* indium copper titanium chloride InCuTiCl₆ in P312: PBEsol theoretical minimum direct band gap 0.359 eV
* GaZnAsS in R3m, (0001) biaxial strain, ε = -0.8%: r2SCAN theoretical minimum direct band gap 1.495 eV